We ran B3LYP-D4/C-PCM on the second transition state in the aqueous cleavage of the B-N bond of B(NH2)(OH)-NHB(NH2)2 (a cluster model of boron nitride) by H3PO4 (3 further explicit waters, etchant at 1 mol/L, associative path; at this point: 2 H transfers) and found that its B–N_LG distance (LG: leaving group) is 1.527 Å and its imaginary frequency magnitude is 504 cm⁻¹.
When the fifth transition state in the aqueous cleavage of the B-N bond of B(NH2)2-NHB(NH2)2 (a cluster model of boron nitride) by acid hydrolysis with H3O⁺ (3 further explicit waters, etchant at 1 mol/L, associative path; at this point: H transfer) is calculated with B3LYP-D4/C-PCM, the B–N_LG distance (LG: leaving group) is 1.609 Å and the imaginary frequency magnitude is 853 cm⁻¹.
When the first intermediate in the aqueous cleavage of the B-N bond of B(NH2)2-NHB(NH2)2 (a cluster model of boron nitride) by HF (3 further explicit waters, etchant at 1 mol/L, associative path; at this point: adduct) is calculated with B3LYP-D4/C-PCM, the B–N_LG distance (LG: leaving group) is 1.497 Å, the new B–F bond length is 1.464 Å and the angle between the newly bound group and the leaving group at the reaction center is 111 degrees.
When the reactant complex of the gas-phase ligand exchange Ta((CH3)3CN)(N(CH3)2)3 + BH3 → TaH((CH3)3CN)(N(CH3)2)2 + BH2N(CH3)2 (singlet) is calculated with ωB97X-D3(BJ), the boron–nitrogen distance for the bond that the reaction forms is 3.41 Å and the Mayer bond order for the boron–nitrogen bond established in the course of the reaction is 0.00.